Calculated properties

(10-14)-oriented MgCl2 surface, top Mg atom (originally bonded to 5 Cl) carrying 2 H (the surface has 2 Cl fewer), 1.56 nm² cell | r2SCAN+rVV10 | Bader charge on Mg: 1.71 e | summed ligand Bader charge: -1.63 e | outward displacement of the Mg atom: -0.32 Å | shortest bond length between the Mg atom and the surface: 2.40 Å | no. of Mg-surface bonds left: 3